Calculations on substitutional Pb on the Al site (site 1 of 3) in Ga₃Al₃AsP₅ [P1, no. 1] (1 out of 9) with DFT (PBE) yield a lattice parameter a of 5.589 Å, a length of lattice vector b of 6.848 Å, a lattice parameter c of 7.908 Å, a ⟨d⟩ from the doped site to its 4 NNs of 2.702 Å and a change in average atomic volume of 2.553 %.
Calculations on hexagonal lanthanum oxide with DFT (r2SCAN) yield a lattice parameter a of 3.931 Å and a lattice parameter c of 6.119 Å. In experiments on it, a = 3.93, c = 6.12 Å (hexagonal La2O3 type, X-ray diffraction).